Calculated properties

Task: estimate the binary-encounter-Bethe (BEB) theory on Hartree-Fock orbitals with an ωB97M-V threshold result for gaseous Ru(CO)2(CNMe) (name: dicarbonyl(methyl isocyanide)ruthenium) (remark: not checked against measurements; Hartree-Fock's electronic state may differ from DFT's).
Answer: peak total electron-impact ionisation cross-section 18.0 Å² and electron energy at the peak of the ionisation cross section 82 eV

Q: What does binary-encounter-Bethe (BEB) theory on Hartree-Fock orbitals with an ωB97M-V threshold give for gaseous Pt(CO)2(PH3) (name: dicarbonyl(phosphine)platinum) (remark: not checked against measurements; Hartree-Fock's electronic state may differ from DFT's)?
A: The peak total electron-impact ionisation cross-section is 15.5 Å² and the electron energy at the peak of the ionisation cross section is 80 eV.

Task: estimate the binary-encounter-Bethe (BEB) theory on Hartree-Fock orbitals with an ωB97M-V threshold result for gaseous SnMe3(acac) (name: (acetylacetonato)trimethyltin) (remark: not checked against measurements).
Answer: peak total electron-impact ionisation cross-section 26.3 Å² and electron energy at the peak of the ionisation cross section 76 eV

Q: What does binary-encounter-Bethe (BEB) theory on Hartree-Fock orbitals with an ωB97M-V threshold give for gaseous Hacnac (name: 4-methylamino-3-penten-2-one)?
A: The peak total electron-impact ionisation cross-section is 17.6 Å².

Q: What does binary-encounter-Bethe (BEB) theory on Hartree-Fock orbitals with an ωB97M-V threshold give for gaseous AlH2(NEtMe) (name: (ethylmethylamido)dihydridoaluminium) (remark: not checked against measurements)?
A: The peak total electron-impact ionisation cross-section is 14.1 Å² and the electron energy at the peak of the ionisation cross section is 70 eV.

Task: estimate the binary-encounter-Bethe (BEB) theory on Hartree-Fock orbitals with an ωB97M-V threshold result for gaseous SiMe2I (name: iododimethylsilicon) (remark: not checked against measurements).
Answer: peak total electron-impact ionisation cross-section 14.5 Å² and electron energy at the peak of the ionisation cross section 61 eV

Task: estimate the binary-encounter-Bethe (BEB) theory on Hartree-Fock orbitals with an ωB97M-V threshold result for gaseous SiCl2(NH2)2 (name: diaminodichlorosilane) (remark: not checked against measurements).
Answer: peak total electron-impact ionisation cross-section 13.5 Å² and electron energy at the peak of the ionisation cross section 74 eV

Task: estimate the binary-encounter-Bethe (BEB) theory on Hartree-Fock orbitals with an ωB97M-V threshold result for gaseous W(CO)4(N2) (name: tetracarbonyl(dinitrogen)tungsten) (remark: not checked against measurements; its ionization threshold is unsure; Hartree-Fock's electronic state may differ from DFT's).
Answer: peak total electron-impact ionisation cross-section 18.6 Å² and electron energy at the peak of the ionisation cross section 86 eV

Task: estimate the binary-encounter-Bethe (BEB) theory on Hartree-Fock orbitals with an ωB97M-V threshold result for gaseous C6H5Cl (name: chlorobenzene).
Answer: peak total electron-impact ionisation cross-section 15.1 Å²

Task: estimate the binary-encounter-Bethe (BEB) theory on Hartree-Fock orbitals with an ωB97M-V threshold result for gaseous Fe(acac) (name: (acetylacetonato)iron) (remark: not checked against measurements; Hartree-Fock's electronic state may differ from DFT's; a ground state's spin is unsure).
Answer: peak total electron-impact ionisation cross-section 16.6 Å² and electron energy at the peak of the ionisation cross section 82 eV

Q: What does binary-encounter-Bethe (BEB) theory on Hartree-Fock orbitals with an ωB97M-V threshold give for gaseous Rh(EtCp) (name: (ethylcyclopentadienyl)rhodium) (remark: not checked against measurements; Hartree-Fock's electronic state may differ from DFT's)?
A: The peak total electron-impact ionisation cross-section is 22.6 Å² and the electron energy at the peak of the ionisation cross section is 74 eV.

Task: estimate the binary-encounter-Bethe (BEB) theory on Hartree-Fock orbitals with an ωB97M-V threshold result for gaseous W(NtBu)2(NMe2)2 (name: bis(tert-butylimido)bis(dimethylamido)tungsten (BTBMW)) (remark: not checked against measurements; Hartree-Fock's electronic state may differ from DFT's).
Answer: peak total electron-impact ionisation cross-section 44.8 Å² and electron energy at the peak of the ionisation cross section 76 eV